formula & space group & case & method & remark & result \\
\hline
porous organosilicate glass (SiCOH) with two methyl groups to three Si (modelled as Si27C18O45H54) & - & one Xe atom & PBE0-D3(BJ) on r²SCAN+rVV10 geometries & not checked against measurements; the glass is a bond-switching model & binding energy at the deepest site in the host (free gas as zero, negative if bound, median across 5 cells) -0.31 eV \\
LuPtP & P$\bar{6}$m2 & at the r2SCAN equilibrium geometry & PBEsol + Boltzmann transport with a constant mean free path & the same calculation in r2SCAN missed its lab check; the lattice has imaginary phonons at 295 K in one or more functionals & Hall carrier concentration n$_H$ at 295 K (from the magnitude of the mean R$_H$) 1.99 ×10²² cm⁻³; Hall mobility at 295 K normalized to a 1 nm mean free path 2.00 cm² V⁻¹ s⁻¹ \\
asymmetric 51.7° grain boundary (6 -8 5)/(2 0 -1) (Σ25) in CsCl-type NiAl & - & - & PBEsol + Landauer transport & the same calculation in r2SCAN missed its lab check on pure metals' clean boundaries; may depend on the cell's size; a form of nearly equal energy has another resistance; may not be converged & RA product 0.637 fΩ m²; mean electron reflectance with the (6 $\bar{8}$ 5) grain as the incident side 41.4 %; mean electron reflectance with the (2 0 $\bar{1}$) grain as the incident side 38.4 %; Landauer conductance divided by cross-sectional area 0.6266 ×10¹⁵ S/m² \\
Cu/β-Si$_3$N$_4$(0001) (single adatom, clean surface) & - & no chemical reaction with the support & HSE06+D3(BJ)//r²SCAN+rVV10 & the same calculation in r2SCAN+rVV10 missed its lab check; the surface is metastable, as it has a lower form & adatom binding energy E$_b$, free-atom reference (positive = bound) 3.21 eV \\
tetragonal (P42/nmc) ZrO2 with Y on 6.25% of the cation sites, Si on 3.12% of the cation sites and compensating vacancies on 1.56% of the O sites & - & stress-free, one quasi-random Zr29Y2SiO63 cell & DFT-PBEsol & not checked against measurements & calculated E$_g$ (counting any defect levels) 4.05 eV \\
In,Ta-codoped polar orthorhombic Hf$_{0.5}$Zr$_{0.5}$O$_2$ (Pca2₁) with 6.25% In and 6.25% Ta on the cation sites & - & mechanically free, single SQS configuration Hf$_{14}$Zr$_{14}$In$_2$Ta$_2$O$_{64}$, uniform polarization flip, spacer layers turn polar and polar layers turn into spacers & DFT-r2SCAN & not checked against measurements; another path to the same state is lower & ferroelectric switching barrier 55.3 meV per formula unit \\
ordered In$_{0.75}$Al$_{0.25}$As & P$\bar{4}$3m & Cu-for-Al substitution, ordered alloy & DFT-HSE06 & may be too deep; this method missed its lab check on levels & free-to-bound emission linewidth at room temperature (hole capture in charge state -2) 0.19 eV \\
amorphous WO$_3$ surface bearing 4.1 OH groups per square nanometer, a model of the native oxide on W metal & - & bis(ethylcyclopentadienyl)ruthenium adsorbed on a full inhibitor layer of butylphosphonic acid (bound by BuPO3H2 + OH* → PC4H10O3* + H2O; 1.4 per nm²), less one molecule per cell,, 1.46 nm² periodic slab model & optB88-vdW//r²SCAN+rVV10 & not checked against measurements; one patch of a glass that a learned potential made & molecular E$_{ads}$, negative for exothermic adsorption -1.65 eV \\
fcc Al Σ3(112)[1$\bar{1}$0] symmetric tilt GB with Ti solute & - & substitutional solute on the Al site, 5.12 atoms nm⁻² & PBEsol + Landauer transport & the same calculation in r2SCAN missed its lab check on pure metals' clean boundaries; the solute changed the boundary's structure; may not be converged & Δγ$_{GB}$ (specific resistance change from the clean GB) 0.55 fΩ m²; RA product 0.846 fΩ m²; mean electron reflection probability 55.8 %; Landauer conductance divided by cross-sectional area 0.6602 ×10¹⁵ S/m² \\
Mo(110) with Pd in a quarter of its top layer & - & - & r²SCAN+rVV10 & the added element's arrangement is assumed & workfunction 4.67 eV \\
GaEt3 adsorbed on TiN(111), with a full layer of O in the places of the next N & - & coverage 1.08 per nm², intact & vdW-DF2 & not checked against measurements; an idealized termination & adsorption energy (negative if bound) -0.74 eV \\
pair of neutral C and Sn atoms in vacuum & - & spin treatment: unrestricted, state: lowest found & scalar-relativistic CCSD(T) & unlike r2SCAN's & net unpaired electron count at an internuclear distance of 1.6 Å 0.00 \\
low quartz (SiO$_2$) & - & Ge-for-Si substitution next to a C-for-Si substitution, charge -1, spin 1/2, about C1 symmetry, nucleus: Ge with 4 O at 1.80 to 2.00 Å, part of the defect and with the most spin & PBEsol on HSE06 geometries & this charge is never the stable one; the isotropic part lacks core polarization & isotropic hyperfine coupling A$_{iso}$ of the ⁷³Ge nucleus -833 MHz; ⁷³Ge axial hyperfine parameter b (defined by A∥ = a + 2b) -9.65 MHz \\
amorphous oxide with a metal composition of In:Ga:Zn = 1:1:4 & - & H atom (neighbours Zn at 1.67 Å (which has 3 O), Zn at 1.75 Å (3 O), Zn at 2.17 Å (4 O); nearest O at 2.34 and 2.66 Å) at interstitial H (charge -1; as H on metal; nearest metals Zn at 1.7 Å, Zn at 1.8 Å, Zn at 2.2 Å, Zn at 2.7 Å and Zn at 2.9 Å) & HSE06 on r²SCAN geometries & such values missed their lab check, which had only other elements; a learned potential made the glass; usually not the lowest form at this charge; the sign means little, as η is near 1 & ²H QCC (C_Q) 0.047 MHz; EFG asymmetry parameter η 0.93 \\
F_O in amorphous In-Ga-Zn-O (In:Ga:Zn = 2:1:3) & - & charge -1, as a fluoride ion, with two electrons trapped near it, with F bonded to In at 2.11 Å, In at 2.49 Å & DFT-r2SCAN & a learned potential made the glass; in a larger cell the conduction band may take its electrons & highest local vibrational mode frequency of the defect (harmonic, frozen host) 359 1/cm; Bader charge q$_{Bader}$ of that F -0.80 e \\
amorphous oxide with a metal composition of In:Ga:Zn = 2:2:1 & - & O atom (bonded to 2 In and 1 Ga; 3.69 Å from the defect) at interstitial H (charge -1; as a hydroxyl; nearest metals Ga at 2.4 Å, Zn at 2.6 Å, Zn at 2.6 Å, In at 2.8 Å and Ga at 2.9 Å) & DFT-r2SCAN & such values missed their lab check; a learned potential made the glass; it may ionize in a larger cell; metals trap two of the electrons, and in HSE06 such forms are almost never as stable as charge +1 & C_Q(¹⁷O) -3.36 MHz; EFG asymmetry parameter η 0.71 \\